First-principles data

WMo2GeSi5 [Cm], -2.4% uniaxial strain along [010] by r2SCAN → density of states N(E) averaged over approximately EF ± 0.2 eV 0.076 states/eV per atom, total energy per atom referenced to zero strain 11.47 meV atom⁻¹, σ_uniaxial (tensile > 0) -11.36 GPa
LaRuFe2O6 [R3] by WC → density of states N(E) averaged over approximately EF ± 0.2 eV 0.486 states/eV per atom, electron spin polarization in an energy window around EF -87.00 %, largest single-site spin moment (m_max) 3.389 Bohr magnetons
famatinite-type Cu3AsSe4, at a pressure of 3 GPa by LDA → density of states N(E) averaged over approximately EF ± 0.2 eV 0.270 states/eV per atom
ScBi2TiO6 [R3, #146], biaxial ε∥ = -1.5%, (0001) plane by r2SCAN+rVV10 (remark: doubtful) → density of states N(E) averaged over approximately EF ± 0.2 eV 0.294 states/eV per atom
Na5PF2 [P4/mmm, #123], at a pressure of 12 GPa by PBE → density of states N(E) averaged over approximately EF ± 0.2 eV 0.105 states/eV per atom
TiNb3Al2C2 [P3m1], -1.2% biaxial strain in the (0001) plane by PBEsol → density of states N(E) averaged over approximately EF ± 0.2 eV 0.352 states/eV per atom, mean in-plane stress (negative in compression) -4.369 GPa
bcc Fe [Im-3m], -1.5% biaxial strain in the (001) plane by PBEsol → density of states N(E) averaged over approximately EF ± 0.2 eV 0.962 states/eV per atom, average band velocity magnitude at EF 4.021 10⁵ m/s, electron spin polarization in an energy window around EF 46.22 %, largest single-site spin moment (m_max) 2.188 Bohr magnetons; vs observed: unstrained Fe (bcc, Im-3m): ordered moment 2.22 μB (for Fe, polarised neutron diffraction)
MnHg2Sn2 [Fmmm, #69] by vdW-DF-C09 → density of states N(E) averaged over approximately EF ± 0.2 eV 0.389 states/eV per atom, electron spin polarization in an energy window around EF 46.36 %, largest single-site spin moment (m_max) 1.076 Bohr magnetons